DFT results

reaction Zr(CH3)Cp2Cl* + H* → ZrCp2Cl* + CH4* on Al-terminated D023-ZrAl3(110) / optB88-vdW//rev-vdW-DF2 (remark: this method puts whole depositions too far uphill) / reaction energy (each species adsorbed separately) -0.73 eV
Zn_Al substitutional at a three-N-backed Al dangling-bond site near a Si$_3$N$_4$/polar-face Al$_{0.25}$Ga$_{0.75}$N interface, in Al$_{0.25}$Ga$_{0.75}$N, 0.7 Å from the metal-polar Al$_{0.25}$Ga$_{0.75}$N(0001)/Si$_3$N$_4$ interface (no. 1) / DFT-HSE06 (remark: one site in one model; one charge is only metastable; this method missed its lab check) / transition level above valence band of Al0.25Ga0.75N (0/-1) 4.19 eV / transition level above valence band of Al0.25Ga0.75N (-1/-2) 4.62 eV
amorphous InGaZnO$_4$ quenched at 270 K/ps, O atom (of a hydroxyl; neighbours Ga at 1.93 Å (which has 4 O), In at 2.35 Å (6 O); H at 0.975 Å; 0.97 Å from the defect) at interstitial H (charge +1; as a hydroxyl; nearest metals Ga at 2.4 Å, In at 2.6 Å, In at 2.8 Å, Zn at 2.9 Å and Ga at 3.1 Å), smeared by 1 eV, energy axis anchored to the peak position measured for ZnO / r2SCAN with half a core hole (remark: such values missed their lab check; a learned potential made the glass) / onset of the O K-edge absorption (where the cross-section reaches 0.25 Mb) 533.82 eV / centroid of the O K-edge absorption (over 528 to 548 eV) 539.43 eV / peak energy of the O K-edge absorption (1st of 2 peaks) 535.9 eV / peak energy of the O K-edge absorption (2nd of 2 peaks) 545.4 eV
a-In-Zn-O (cation ratio In:Zn = 1:2), O atom (bonded to 2 In and 1 Zn; 3.36 Å from the defect) at interstitial H (charge +1; as a hydroxyl; nearest metals Zn at 2.3 Å, Zn at 2.5 Å, In at 2.7 Å, In at 2.7 Å and In at 2.7 Å) / DFT-r2SCAN (remark: not checked against measurements; a learned potential made the glass; without the cell's charged background, about 0.2 eV higher per unit of positive charge; with the core hole its sign may differ) / initial-state O 1s binding-energy shift (relative to its element's mean in the defect-free film) 0.09 eV / initial-state O 1s binding-energy shift (relative to the same atom without the defect) 0.01 eV
alpha-alumina, Hf–Zr complex (HfAl–ZrAl), energetically preferred configuration in each charge state / DFT-HSE06 (remark: not checked against measurements) / relaxation volume (charge -1, Fermi level at the valence band top) 25.9 Å³ / relaxation volume (charge -1, Fermi level at the conduction band bottom) 17.7 Å³
the transition state for diffusion of O into the Si-terminated NbSi2(10-12) surface, the most weakly bound atom of an adsorbed layer of 9.8 O atoms/nm² (10 per cell), with the others left on the surface, between its most stable site on the surface and that up to 2.15 Å deep / rev-vdW-DF2 (remark: the layer reconstructs the surface, and other reconstructions may be lower; the saddle leads to a state with another adatom moved) / height of O above the clean surface's top atoms -0.81 Å / distance from O to the nearest Si 1.60 Å / distance from O to the nearest Nb 2.22 Å / distance from O to the nearest other O of the layer 2.73 Å / Bader charge of O -1.50 e
gallium arsenide, O–vacancy complex (OAs–VAs), M$_{tot}$ = 0 μ_B at q = +2, M$_{tot}$ = 1 μ_B at q = +1, metastable state at q = +2 / DD-r2SCAN (remark: one charge is never the lowest (negative U); one vibration describes it poorly; such barriers missed their lab check, and real ones can be far lower) / Marcus capture barrier (electron capture at charge +2) 0.12 eV / classical capture barrier from the configuration-coordinate curves (hole capture at charge +1) 0.01 eV / Marcus capture barrier (hole capture at charge +1) 0.00 eV
a single Ge adatom on monolayer 1T-HfS2 / transition-state theory on rev-vdW-DF2 with r2SCAN+rVV10's prefactor (remark: the same calculation in r2SCAN+rVV10 missed its lab check on barriers) / rate per path of hopping in the easiest direction (25 °C) 29000 s⁻¹ / rate per path of hopping in the easiest direction (100 °C) 1.2e+06 s⁻¹ / rate per path of hopping in the easiest direction (250 °C) 9.2e+07 s⁻¹ / rate per path of hopping in the easiest direction (400 °C) 1e+09 s⁻¹
SiH3SiH2 adsorbed on Si-terminated Mo3Si(110) precovered with 14.8 Si per nm², 1.35 nm² cell / RPBE//rev-vdW-DF2 (remark: the same calculation in rev-vdW-DF2 missed its lab check on clean surfaces; an adsorbate has partly split; the layer has a lower arrangement that the search missed) / change in adsorption energy from the clean surface (positive if weaker) 1.21 eV
monoclinic hafnium oxide, C–W complex (CO–WHf), charge -1, spin 1/2, on the O site with 4 Hf at a mean 2.20 Å, about C1 symmetry, nucleus: Hf with 7 O at 2.04 to 2.27 Å, 3.43 Å from the atom with the most spin / r2SCAN on HSE06 geometries / net spin on the atom (in its Voronoi cell) 0.004 electrons
boron nitride (space group No. 216), In interstitial defect (In$_{\mathrm{i}}$), in the lowest-lying minimum on its diffusion path / DFT-HSE06 (remark: not checked against measurements) / lowest principal value of the elastic dipole (positive if it expands the crystal) (charge +1, Fermi level at the valence band top) 51.9 eV / middle principal value of the elastic dipole (positive if it expands the crystal) (charge +1, Fermi level at the valence band top) 58.3 eV / highest principal value of the elastic dipole (positive if it expands the crystal) (charge +1, Fermi level at the valence band top) 89.1 eV
Ga$_7$AlAs$_8$ (space group No. 216), F interstitial defect (F$_{\mathrm{i}}$), ordered alloy / DD-RSH-CAM / distance from the F atom to its nearest neighbour, Al (charge +1) 1.74 Å / distance from the F atom to its nearest neighbour, Al (charge -1) 1.81 Å
CH$_3$CCH$_2$ surface species on a Ni$_2$Al$_3$(10$\bar{1}$1) slab with aluminum termination / rev-vdW-DF2 (remark: this method missed its lab check) / formation energy (against CH4(g) and H2(g)) 2.12 eV
the reaction Ru(hfac)2(CO)2* → Ru(CF3C(O)CC(CF3)O)(hfac)(CO)2* + H* on Ru(0001) precovered with 5.0 H per nm², 1.59 nm² cell, hfac: hexafluoroacetylacetonate / harmonic transition-state theory on RPBE//rev-vdW-DF2 (remark: the search may have missed a lower arrangement of the layer; may be too fast, as any rise to the separated fragments isn't counted; the reactant is unbound in this method, so this means little) / log10 of the forward rate constant in s⁻¹ (200 °C) 3.5 / log10 of the forward rate constant in s⁻¹ (300 °C) 5.3 / log10 of the forward rate constant in s⁻¹ (400 °C) 6.5
SiO2 on Si0.75Ge0.25(001) strained to Si, Si atom (bonded to 3 Si at 2.35 to 2.55 Å and 1 Ge at 2.47 Å; 2.1 Å from the defect's centre; 7.8 Å into the Si0.75Ge0.25 from the interface) at a Si vacancy (charge -2; 8.9 Å into the Si0.75Ge0.25 from the interface) in a stack / r2SCAN ΔSCF on HSE06 geometries (remark: atoms' shifts narrowly missed their lab check; one small model of the interface; the alloy is an ordered stand-in; the frozen core made Si's shifts 12% too large in test molecules) / core-level Si 2p binding-energy shift (relative to the mean line inside the Si0.75Ge0.25 without the defect) -0.87 eV
molybdenum (space group No. 229), randomly distributed substitutional Ta on Mo sites, N$_{defects}$/N$_{sites}$ = 12.0/100 / DFT-PBEsol / root-mean-square displacement of the atoms from their lattice sites 0.02 Å / largest principal strain against the perfect crystal at equal volume (in any cell, uncertain by up to 2 points) 0.1 %
single Y impurity in hydrogenated a-SiC with 42% H, charge state 0, averaged over the lowest-energy site in each cell / HSE06 on r2SCAN geometries (remark: not checked against measurements; the glass is a bond-switching model; charge or spin leaves the guest in some cells) / solution energy (against a free Y atom) -3.05 eV
cubic Y2O3 (space group Ia-3), Fe on Y's site, charge +1, spin 2, on the Y site with 6 O at a mean 2.28 Å, about Ci symmetry, nucleus: Y with 6 O at 2.23 to 2.43 Å, 3.47 Å from the atom with the most spin, mean of 2 alike / DD-PBE0 on HSE06 geometries / net spin on the atom (in its Voronoi cell) 0.002 electrons
SiCl4 adsorbed on Ru/Si-terminated CsCl-type RuSi(110) precovered with 14.4 Si per nm², 0.97 nm² cell / RPBE//rev-vdW-DF2 (remark: the same calculation in rev-vdW-DF2 missed its lab check on clean surfaces) / adsorption energy (negative if bound) 0.23 eV / change in adsorption energy from the clean surface (positive if weaker) -0.18 eV
gas-phase ligand-exchange reaction ReCl$_5$ + Zn(C$_2$H$_5$)$_2$ → Re(C$_2$H$_5$)Cl$_4$ + Zn(C$_2$H$_5$)Cl / ωB97M-V//ωB97X-D3(BJ) (ωB97X-V for some structures) (remark: not checked against measurements; strong spin-orbit coupling is left out) / activation enthalpy at 298 K (from separated reactants, triplet path) -19.2 kJ/mol
tetragonal rutile tin dioxide, Mo dopant on a Sn site (MoSn), charge +1, spin 1/2, about D2h symmetry, nucleus: Sn with 6 O at 2.06 to 2.11 Å, 3.73 Å from the atom with the most spin, mean of 4 alike / DFT-HSE06 / net spin on the atom (in its Voronoi cell) 0.004 electrons / net s spin on the atom (in its PAW sphere) 0.003 electrons / net p spin on the atom (in its PAW sphere) 0.002 electrons / net d spin on the atom (in its PAW sphere) 0.001 electrons
IrSi (space group Pnma), F trapped at a vacancy of Ir, F next to 1 Si and 1 Ir, including the vacancy's formation, F taken from F2 gas, removed Ir referred to the pure element / DFT-r2SCAN (remark: not checked against measurements) / solution energy (without zero-point energy) -0.07 eV / solution energy (with zero-point energy) -0.04 eV
interfacial As dangling bond backed by three Ga, with F added, in HfO$_2$/GaAs(110), interface 1 (upper (110) face of GaAs under HfO$_2$), 0.9 Å into GaAs / DFT-HSE06 (remark: one site in one model; one charge is only metastable; a lower structure may be missing; the passivant also bonds to other atoms; the passivant doesn't stay bonded at the defect; the defect moves or rebonds away from this site; this method missed its lab check) / transition level above valence band of GaAs (0/-1) -0.40 eV
clean monoclinic ZrO$_2$($\bar{1}$11) surface, Br atom (bonded to 2 Zr of the surface) of reacted SiBr4 (split into Br3Si (on O and Zr) and Br (on Zr)), adsorbed at a surface density of 0.75 × 10¹⁴ per cm² / PBEsol ΔSCF on r2SCAN+rVV10 geometries (remark: not checked against measurements; other products may be lower) / core-level Br 3d5/2 binding-energy shift (relative to Br bonded to Si in gaseous SiBr4) -3.04 eV
SiF$_3$-SiF$_3$ + H2O in water, Si-Si bond cleavage (cluster model of silicon), extra explicit H2O: 3, medium: pure water, mechanism: associative / ωB97M-V/C-PCM//B3LYP-D4 (remark: this method missed its lab check; in ωB97M-V/SMD it lies below a neighboring minimum, so is no barrier from that side) / Gibbs energy of the fourth transition state relative to the separated reactants (H transfer, 25 °C) 5.1 kJ/mol
Pt(111), with a quarter layer of O in fcc hollows (2×2), C atom (in C9H9O3Ru; bonded to 2 H, C and Ru; C-C 1.44 Å, C-Ru 2.21 Å) of the adsorbed product of the step Ru(dmbd)(CO)3 → C9H9O3Ru* + H* (Ru(dmbd)(CO)3 dissociates at a C-H bond of one of the diene's methyls; dmbd = 2,3-dimethylbutadiene), coverage 0.94 per nm² / r2SCAN ΔSCF on r2SCAN+rVV10 geometries (remark: not checked against measurements; the program warned about the relaxation's electronic state; the product may have lower forms) / core-level C 1s binding-energy shift (relative to C bonded to 2 H, C and Ru in gaseous Ru(dmbd)(CO)3, after adding the adsorbate-free surface's work function) -0.78 eV / initial-state part of the C 1s shift (relative to C bonded to 2 H, C and Ru in gaseous Ru(dmbd)(CO)3, after adding the adsorbate-free surface's work function) 1.42 eV / final-state (screening) part of the C 1s shift (relative to C bonded to 2 H, C and Ru in gaseous Ru(dmbd)(CO)3, after adding the adsorbate-free surface's work function) -2.20 eV
Al7BN8 (space group Cm), Fe on Al's site, an ordered alloy, on the 4b site with 4 N neighbours at a mean 1.90 Å / DFT-r2SCAN (remark: this charge state isn't settled) / Bader charge of the Fe atom (defect charge +2) 1.55 e
amorphous HfO$_2$ on an amorphous In$_2$O$_3$ substrate, O atom (bonded to 1 Al at 1.84 Å, 1 In at 2.11 Å and 1 Hf at 2.14 Å; bonded to the added Al; 1.4 Å into the amorphous In2O3 from the interface) at Al on In's site with added H (charge +1; 3.5 Å into the amorphous In2O3 from the interface) in a stack / r2SCAN ΔSCF on HSE06 geometries (remark: atoms' shifts narrowly missed their lab check; one small model of the interface; includes a wider rearrangement of the stack) / core-level O 1s binding-energy shift (relative to the mean line inside the amorphous In2O3 without the defect) 0.48 eV
a-Ga-Zn-O (cation ratio Ga:Zn = 5:1), O atom (bonded to 3 Ga; 2.19 Å from the defect) at an O vacancy (charge +2; the missing O was bonded to 2 Ga and 1 Zn; nearest metals Zn at 2.2 Å, Ga at 2.4 Å, Ga at 2.9 Å, Zn at 3.3 Å and Ga at 3.3 Å) / LAK on r2SCAN geometries (remark: such values missed their lab check; a learned potential made the glass; includes a lasting rearrangement of the glass) / quadrupole coupling C_Q of ¹⁷O 3.82 MHz
interstitial O in the HfO$_2$/Si(001) interface region, 0.6 Å into the Si from interface 2, the lower (001) face of Si against HfO2, bonded to 2 Si at charge 0, bonded to 1 Hf + 1 Si at charge -2 / DFT-HSE06 (remark: one site in one model; one charge is only metastable; includes a wider rearrangement of the stack; its rebonding leaves an atom further out short of a bond; the defect moves or rebonds away from this site; its depth differs with its charge; this method missed its lab check; includes rebonding) / mass-weighted displacement ΔQ between the charge states (0/-1) 13.4 amu^½ Å
initially bare β-Si3N4(10-10), after replacing 4.5 N per nm² by 3 Br each, reaction N(surface) + 3/2 Br2(g) → 3 Br(surface) + 1/2 N2(g), 1.32 nm² cell / rev-vdW-DF2//r2SCAN+rVV10 (remark: not checked against measurements; a rebuilt layer, which a real surface needn't reach) / mean reaction energy (from zero up to this coverage) -3.98 eV
beta-gallium oxide (space group No. 12), Li–S complex (LiGa–SO), charge +2, on the Ga site with 6 O at 1.94 to 2.07 Å and the O site with 4 Ga at 1.87 to 2.07 Å, atom: S with 2 O at 1.60 Å, 1 Li at 2.30 Å and 1 Ga at 2.41 Å, part of the defect / PBEsol ΔSCF on r2SCAN geometries (remark: such values missed their lab check, which had only other elements) / core-level S 2p binding-energy shift (relative to S on O's site at charge 0) 4.82 eV